First-principles data

crystal & case & theory & remark & maximum cross-section σ_max of the 1st of 5 O K-edge absorption peaks [Mb] & σ_peak (O K-edge, 2nd of 5 peaks) [Mb] & σ_abs at the 3rd of 5 O K-edge peaks [Mb] & O K-edge XAS peak cross-section (peak 4 of 5) [Mb] & O K-edge XAS peak cross-section (peak 5 of 5) [Mb] \\
\hline
InGaZnO4 in the amorphous phase & O atom (neighbours Zn at 1.95 Å (which has 5 O), In at 2.07 Å (5 O), In at 2.08 Å (6 O)), pristine structure from quench run 7, 1 eV line broadening, absolute energy scale set by the measured peak of ZnO & LAK with a full core hole on r2SCAN geometries & not checked against measurements; a learned potential made the glass & 0.76 & 0.74 & 0.69 & 0.57 & 0.36 \\